Simulation summary

r²SCAN+rVV10 run on Cd2GeS4 (space group I-42m) finished: me* = 0.24 m_0
OFR2 run on Ta2Al3Si (space group Fmmm) finished: formation energy from the elements = 0.0 eV per atom
LDA+SOC run on MnRh2Ga (space group Fm-3m), +1.5% uniaxial strain along [001], other dimensions held finished: net magnetic moment μ = 1.0 μB per atom
r²SCAN run on Ti2SSe2Te (space group P3m1) finished: average DOS within approximately ±0.2 eV of the Fermi level = 0.322 states/eV per atom
HSE06 run on Sr6GeO8 (space group Fm-3m) finished: calculated smallest valence-to-conduction band gap at the same k-point = 3.333 eV
SCAN+rVV10 run on Lu3NbO7 (space group Cmcm) (remark: doubtful: the cell isn't fully relaxed) finished: cell volume per atom = 12 Å³/atom
PBEsol run on Pt8Pd (space group I4/mmm) finished: bulk modulus = 280 GPa
PBEsol run on V5Ru3 (space group Cmmm) finished: formation energy from the elements = -0.3 eV per atom
r²SCAN run on NiTeSe (space group P3m1), keeping the PdTeSe lattice finished: average nearest-neighbor distance = 2.550 Å, ⟨dNN⟩ (Ni site, 6-fold coordination) = 2.563 Å
HSE06 run on Al3BP4 (space group Amm2) finished: cell volume per atom = 18 Å³/atom
PBEsol run on aluminium diboride (AlB2) (space group P6/mmm) finished: cell volume per atom = 8 Å³/atom
PET-OMat-S+D3(BJ) (machine-learned potential) run on zinc-blende magnesium selenide (space group F-43m), +1.6% biaxial strain parallel to (001) finished: energy relative to the unstrained structure = 1.516 meV per atom, average in-plane stress (tensile positive) = 0.571 GPa